Simulation summary

| Compound | Space group | Theory | Wavelength of the dip in R(λ) [nm] | Reflectance at the local minimum of the reflection spectrum [%] |
|---|---|---|---|---|
| Fe5CoRh2 | I4/mmm, tetragonal | r²SCAN | 660 | 53 |
| Sc2SiSe | P4/mmm, tetragonal | r²SCAN | 390 | 37 |
| Zr2Te3 | P2_1/m, monoclinic | r2SCAN+rVV10 | 600 | 33 |
| ErIrSn | P-62m, hexagonal | r²SCAN | 630 | 40 |